First-principles data

cubic perovskite CsHgF3 (space group Pm-3m), -1.2% biaxial strain in the (111) plane
functional: GLLB-SC
calculated direct band gap: 4.494 eV

Al2Ga3P4Sb (space group R3m)
functional: DFT (r2SCAN)
ΔH$_f$: -0.50 eV per atom